{"compound": "CuMgN", "space_group": "I4/mmm, No. 139", "method": "hybrid DFT (HSE06)", "E_f [eV per atom]": -0.4}
{"compound": "Ta2FeSi2", "space_group": "Immm, No. 71", "system": "double counting: fixed, kelvin: 600", "method": "PBEsol+DMFT at 600 K with a fixed double counting, paramagnetic", "PM-state E_gap (DMFT) [eV]": 0.0, "effective mass enhancement from dynamical mean-field theory": 1.4, "Sommerfeld coefficient γ per formula unit from DMFT [mJ/(mol K²)]": 12.7, "maximum single-axis long-lived local moment of the paramagnetic phase from DMFT [μB]": 0.5, "largest single-axis instantaneous local moment from dynamical mean-field theory [μB]": 1.75}